Calculated properties

r2SCAN+rVV10 predicts that a Sb atom (in Cl2Sb; bonded to 2 Cl, and to N of the surface) of the adsorbed product of the step N-H* + SbCl3 → N-SbCl2* + HCl on (0001) face of beta-Si$_3$N$_4$ bearing 6.0 NH$_2$ and 6.0 NH species per square nanometre (surface concentration Γ = 0.67 nm⁻²) (remark: the product may have lower forms) has a distance from Sb to its nearest bonded Cl neighbour of 2.37 Å, a Sb-Cl bond length (max) of 2.41 Å, a r(Sb_ads–N_surf) of 1.97 Å and a height h above the top non-H atom of the adsorbate-free slab of 1.7 Å.